We ran r2SCAN meta-GGA on Ni3Pt3Sn2 in Pmmm and found that its mean Bader charge on nickel atoms is 0.08 e, its mean Bader charge on platinum atoms is -0.72 e and its mean Bader charge on tin atoms is 0.96 e. When Sr8Sb4OF2 in I4/mmm is calculated with r2SCAN+rVV10, the mean Bader charge on strontium atoms is 1.45 e, the mean Bader charge on antimony atoms is -2.05 e, the mean Bader charge on oxygen atoms is -1.54 e and the mean Bader charge on fluorine atoms is -0.91 e. We ran r2SCAN meta-GGA on Al12Ba6Bi2O27 in R3 and found that its mean Bader charge on barium atoms is 1.63 e, its mean Bader charge on bismuth atoms is 1.84 e, its mean Bader charge on aluminum atoms is 2.56 e and its mean Bader charge on oxygen atoms is -1.64 e. We ran r2SCAN+rVV10 on Br12IrSc7 in R-3 and found that its mean Bader charge on scandium atoms is 1.68 e, its mean Bader charge on iridium atoms is -3.02 e and its mean Bader charge on bromine atoms is -0.73 e. We ran r2SCAN+rVV10 on Ba6PTe2Br3 in C2/m and found that its mean Bader charge on barium atoms is 1.30 e, its mean Bader charge on phosphorus atoms is -2.00 e, its mean Bader charge on tellurium atoms is -1.49 e and its mean Bader charge on bromine atoms is -0.93 e. We ran r2SCAN+U on CuO6TeZn2 in P2_1/c and found that its mean Bader charge on copper atoms is 1.26 e, its mean Bader charge on zinc atoms is 1.39 e, its mean Bader charge on tellurium atoms is 3.42 e and its mean Bader charge on oxygen atoms is -1.24 e. When Pt is calculated with r2SCAN meta-GGA, the mean Bader charge on platinum atoms is 0.00 e. We ran r2SCAN+rVV10 on Ge3SbTe6 in P2_1/m and found that its mean Bader charge on germanium atoms is 0.40 e, its mean Bader charge on antimony atoms is 0.48 e and its mean Bader charge on tellurium atoms is -0.28 e. When Cu3InSr4 in Pmm2 is calculated with r2SCAN meta-GGA, the mean Bader charge on strontium atoms is 1.23 e, the mean Bader charge on copper atoms is -1.21 e and the mean Bader charge on indium atoms is -1.30 e. We ran r2SCAN meta-GGA on Nb5Cr4Fe in P4/mmm and found that its mean Bader charge on niobium atoms is 0.43 e, its mean Bader charge on chromium atoms is -0.33 e and its mean Bader charge on iron atoms is -0.82 e. We ran r2SCAN meta-GGA on Nb4VIr5 in P4/mmm and found that its mean Bader charge on niobium atoms is 1.21 e, its mean Bader charge on vanadium atoms is 1.27 e and its mean Bader charge on iridium atoms is -1.22 e. When InOsPbTh2 in P2_1/m is calculated with r2SCAN meta-GGA, the mean Bader charge on thorium atoms is 1.49 e, the mean Bader charge on osmium atoms is -2.11 e, the mean Bader charge on indium atoms is -0.19 e and the mean Bader charge on lead atoms is -0.68 e. We ran r2SCAN meta-GGA on V5MoCr4 in P4/mmm and found that its mean Bader charge on vanadium atoms is 0.48 e, its mean Bader charge on molybdenum atoms is -0.72 e and its mean Bader charge on chromium atoms is -0.43 e. When GdPo2Tl in R-3m is calculated with r2SCAN+rVV10, the mean Bader charge on gadolinium atoms is 1.67 e, the mean Bader charge on thallium atoms is 0.43 e and the mean Bader charge on polonium atoms is -1.05 e. When EuInS4Yb in Pnma is calculated with r2SCAN+rVV10, the mean Bader charge on europium atoms is 1.73 e, the mean Bader charge on ytterbium atoms is 1.80 e, the mean Bader charge on indium atoms is 1.33 e and the mean Bader charge on sulfur atoms is -1.21 e. We ran r2SCAN+rVV10 on C17H14O3 in P-1 and found that its mean Bader charge on carbon atoms is 0.15 e, its mean Bader charge on hydrogen atoms is 0.07 e and its mean Bader charge on oxygen atoms is -1.16 e. We ran r2SCAN meta-GGA on AuGa2Hf2 in P4/mbm and found that its mean Bader charge on hafnium atoms is 1.43 e, its mean Bader charge on gold atoms is -1.46 e and its mean Bader charge on gallium atoms is -0.70 e. We ran r2SCAN meta-GGA on VCr2Ru in F-43m and found that its mean Bader charge on vanadium atoms is 0.87 e, its mean Bader charge on chromium atoms is 0.31 e and its mean Bader charge on ruthenium atoms is -1.50 e. When Hf2MnZn in P4/mmm is calculated with r2SCAN meta-GGA, the mean Bader charge on hafnium atoms is 1.19 e, the mean Bader charge on manganese atoms is -1.30 e and the mean Bader charge on zinc atoms is -1.07 e. We ran r2SCAN meta-GGA on B4LaNb in P6/mmm and found that its mean Bader charge on lanthanum atoms is 1.06 e, its mean Bader charge on niobium atoms is 1.53 e and its mean Bader charge on boron atoms is -0.65 e. When InLiPaSe3 in P2_1/m is calculated with r2SCAN+rVV10, the mean Bader charge on lithium atoms is 0.87 e, the mean Bader charge on indium atoms is 0.66 e, the mean Bader charge on protactinium atoms is 2.08 e and the mean Bader charge on selenium atoms is -1.20 e. We ran r2SCAN+rVV10 on Cl5Fr6 in C2/m and found that its mean Bader charge on francium atoms is 0.78 e and its mean Bader charge on chlorine atoms is -0.88 e. When NiPdTe6 in R-3 is calculated with r2SCAN+rVV10, the mean Bader charge on nickel atoms is 0.06 e, the mean Bader charge on palladium atoms is -0.19 e and the mean Bader charge on tellurium atoms is 0.02 e. When HfTiFe2Ir2Al2 in P-4m2 is calculated with r2SCAN meta-GGA, the mean Bader charge on hafnium atoms is 1.64 e, the mean Bader charge on titanium atoms is 1.51 e, the mean Bader charge on iron atoms is -0.63 e, the mean Bader charge on iridium atoms is -2.90 e and the mean Bader charge on aluminum atoms is 1.96 e. We ran r2SCAN meta-GGA on ScHf2Rh2 in Cmcm and found that its mean Bader charge on scandium atoms is 1.52 e, its mean Bader charge on hafnium atoms is 0.99 e and its mean Bader charge on rhodium atoms is -1.75 e. We ran r2SCAN+U on Fe3Li5O10Sn2 in P-1 and found that its mean Bader charge on lithium atoms is 0.91 e, its mean Bader charge on iron atoms is 1.58 e, its mean Bader charge on tin atoms is 2.50 e and its mean Bader charge on oxygen atoms is -1.43 e. When La5Bi4S in Immm is calculated with r2SCAN+rVV10, the mean Bader charge on lanthanum atoms is 1.56 e, the mean Bader charge on bismuth atoms is -1.58 e and the mean Bader charge on sulfur atoms is -1.49 e. When Sr2Ir2ZnGa in Ibam is calculated with r2SCAN meta-GGA, the mean Bader charge on strontium atoms is 1.31 e, the mean Bader charge on iridium atoms is -1.68 e, the mean Bader charge on zinc atoms is 0.26 e and the mean Bader charge on gallium atoms is 0.48 e. We ran r2SCAN+rVV10 on C2H4K2N2O5 in P2_1/c and found that its mean Bader charge on potassium atoms is 0.88 e, its mean Bader charge on carbon atoms is 1.04 e, its mean Bader charge on oxygen atoms is -1.06 e, its mean Bader charge on nitrogen atoms is 0.02 e and its mean Bader charge on hydrogen atoms is 0.36 e. We ran r2SCAN meta-GGA on Y5In4 in P63/mcm and found that its mean Bader charge on yttrium atoms is 1.41 e and its mean Bader charge on indium atoms is -1.76 e. We ran r2SCAN meta-GGA on AgAu4Zn8 in Pmm2 and found that its mean Bader charge on silver atoms is -0.07 e, its mean Bader charge on gold atoms is -0.70 e and its mean Bader charge on zinc atoms is 0.36 e. When H8N4NaY in Cc is calculated with r2SCAN meta-GGA, the mean Bader charge on sodium atoms is 0.87 e, the mean Bader charge on yttrium atoms is 2.22 e, the mean Bader charge on nitrogen atoms is -1.42 e and the mean Bader charge on hydrogen atoms is 0.32 e.